Computed values

L21 FeRu₂Si / DFT-PBEsol / electronic DOS in a window of about ±0.2 eV centered on the Fermi energy 0.717 states/eV per atom / ⟨v_F⟩ 3.174 10⁵ m/s / spin polarization near E_F 40.40 % / largest single-site spin moment (m_max) 2.806 μ_B; vs observed: ordered moment = 3.7 μB (Heusler, L21/B2, for Fe, 4.2 K)
ZnHgF3 [R-3c] / DFT-r2SCAN / electronic DOS in a window of about ±0.2 eV centered on the Fermi energy 0.472 states/eV per atom
ZrMoN2 [P-6m2] / DFT-r2SCAN / electronic DOS in a window of about ±0.2 eV centered on the Fermi energy 0.210 states/eV per atom / ⟨v_F⟩ 2.338 10⁵ m/s
WHfO₄ [P4/mmm, No. 123], -0.75% uniaxial strain along [001] / SCAN / electronic DOS in a window of about ±0.2 eV centered on the Fermi energy 0.581 states/eV per atom
InBPAs [Pmm2] / PW91 (remark: doubtful) / electronic DOS in a window of about ±0.2 eV centered on the Fermi energy 0.073 states/eV per atom
SnP2 [P21/m] / r2SCAN+D3(BJ) (remark: doubtful) / electronic DOS in a window of about ±0.2 eV centered on the Fermi energy 0.096 states/eV per atom
ordered Co₂Ge₀.₅Si₀.₅ [P6̄m2, No. 187], on the lattice of Pd4GeSi / DFT-r2SCAN / electronic DOS in a window of about ±0.2 eV centered on the Fermi energy 1.005 states/eV per atom / spin polarization near E_F -62.37 % / largest single-site spin moment (m_max) 2.023 μ_B
SnCo₆GeSi [P6̄, No. 174] / DFT-PBE / electronic DOS in a window of about ±0.2 eV centered on the Fermi energy 1.035 states/eV per atom / spin polarization near E_F -56.65 % / largest single-site spin moment (m_max) 1.079 μ_B
Ta₂CN [P4/nmm, No. 129] / SCAN / electronic DOS in a window of about ±0.2 eV centered on the Fermi energy 0.346 states/eV per atom
Mn₂AsP₂ [P6₃/mmc, No. 194], +2.25% biaxial strain in the (11-20) plane / rev-vdW-DF2 / electronic DOS in a window of about ±0.2 eV centered on the Fermi energy 0.744 states/eV per atom / strain-induced change in total energy 9.601 meV/atom / average of the two in-plane principal stresses (tension taken as positive) 5.214 GPa
Cu₂La [P6/mmm, No. 191] / LAK / electronic DOS in a window of about ±0.2 eV centered on the Fermi energy 0.573 states/eV per atom / ⟨v_F⟩ 5.711 10⁵ m/s
GeSi₂C₂Sn [Cm, No. 8], +0.75% biaxial strain in the (100) plane / DFT-PBEsol / electronic DOS in a window of about ±0.2 eV centered on the Fermi energy 0.115 states/eV per atom / strain-induced change in total energy 1.420 meV/atom / average of the two in-plane principal stresses (tension taken as positive) 2.027 GPa
HfTiN2 [P4/mmm], -1% biaxial strain in the (100) plane / DFT-PBE / electronic DOS in a window of about ±0.2 eV centered on the Fermi energy 0.391 states/eV per atom / ⟨v_F⟩ 7.655 10⁵ m/s
ordered Ga₀.₅Al₀.₅Ru [Fm3̄m, No. 225] / DFT-PBE / electronic DOS in a window of about ±0.2 eV centered on the Fermi energy 0.822 states/eV per atom / ⟨v_F⟩ 5.050 10⁵ m/s
PdSb [P63/mmc], started as wurtzite / DFT-PBE / electronic DOS in a window of about ±0.2 eV centered on the Fermi energy 0.690 states/eV per atom / energy difference ΔE with respect to the P63/mmc phase 260.7 meV/atom
ZrAl3-type TlPd₃ [I4/mmm, No. 139], +1.5% biaxial strain in the (110) plane / DFT (LDA) (remark: doubtful) / electronic DOS in a window of about ±0.2 eV centered on the Fermi energy 0.341 states/eV per atom
Au₂Th [P6/mmm, No. 191], at 1.5 GPa / AM05 / electronic DOS in a window of about ±0.2 eV centered on the Fermi energy 0.588 states/eV per atom / ⟨v_F⟩ 5.052 10⁵ m/s
Re3B [Cmcm] / DFT-PBE / electronic DOS in a window of about ±0.2 eV centered on the Fermi energy 0.573 states/eV per atom
HfPd2Te4Se2 [P3m1] / DFT (LDA) / electronic DOS in a window of about ±0.2 eV centered on the Fermi energy 0.484 states/eV per atom
SnHfS₄ [Cmmm, No. 65] / AM05 (remark: doubtful) / electronic DOS in a window of about ±0.2 eV centered on the Fermi energy 0.075 states/eV per atom
Al₃N₂As [P3m1, No. 156], on the lattice of Al3N2P / DFT-PBE / electronic DOS in a window of about ±0.2 eV centered on the Fermi energy 0.171 states/eV per atom / ħω_p (directional average) 3.885 eV / ab-plane unscreened plasma frequency 4.209 eV / directionally averaged resistivity–mean free path product 22.67 10⁻¹⁶ Ω m² / (ρλ)_ab 19.70 10⁻¹⁶ Ω m²
Co₂AsI, 2D sheet / PW91 / electronic DOS in a window of about ±0.2 eV centered on the Fermi energy 0.954 states/eV per atom
ScInO₃ [Pm3̄m, No. 221], on the lattice of InAlO3 / vdW-DF-C09 / electronic DOS in a window of about ±0.2 eV centered on the Fermi energy 0.330 states/eV per atom
MoWGeSi₃ [Amm2, No. 38], -2.25% uniaxial strain along [001] / DFT-PBEsol (remark: doubtful) / electronic DOS in a window of about ±0.2 eV centered on the Fermi energy 0.096 states/eV per atom